Ca1 Cu2 Mg2 (C2/m, monoclinic), neutral Mg_Cu defect, 45-atom cell by r2SCAN → average outward breathing displacement of the defect's nearest neighbours 0.137 Å, largest displacement magnitude among host-lattice atoms 0.255 Å
ordered Cs₀.₈K₀.₂H, slab cut parallel to the (11-20) plane, about 9 Å thick (on the ordered crystal's own axes), with Tl for the outermost Cs by HSE06 → calculated E_gap 2.47 eV
CuBiO2 (P-1), Zn substituting for Cu (site 2 of 2), 1 in 6 by GAM → calculated largest spacing between adjacent energy levels near the Fermi level 1.047 eV, calculated occupied-unoccupied gap 0.000 eV
Hf2TiSe6, sheet by r2SCAN → lattice parameter a 6.429 Å, out-of-plane distance between the outermost atoms 3.075 Å